## LiAlZr2S6 [P-31m, #162]
HSE06 hybrid DFT results
calculated band gap: 1.7 eV

## K2Y3Mn2Te8 [P-3m1, #164]
DFT (PBE) results
volume per atom: 36 A^3/atom

## Y2Mo3Si4 [P21/c, #14]
r2SCAN meta-GGA results
net magnetization: 0.0 μB per atom

## ScIr2Si2 [P4/nmm, #129]
r2SCAN meta-GGA results
theoretical density: 10.20 g/cm3
signed distance to the hull of all other phases (positive above): 26 meV atom⁻¹
atomisation energy per atom: 6.55 eV/atom
electronic density of states at the Fermi level N(E_F): 0.44 per eV per atom

## K3Al2F9 [R3m, #160]
r2SCAN meta-GGA results
net magnetization: 0.0 μB per atom

## H30Si14C6O25 [P-6, #174]
r²SCAN+rVV10 results
net magnetization: 0.0 μB per atom

## HP-Bi2O3 [P31c]
HSE06 hybrid DFT results
calculated direct band gap: 2.58 eV
measured: Bi2O3 (β, tetragonal, P-421c): band gap = 2.58 eV

## baddeleyite-type scandium oxide fluoride
r²SCAN+rVV10 results
calculated band gap: 5.0 eV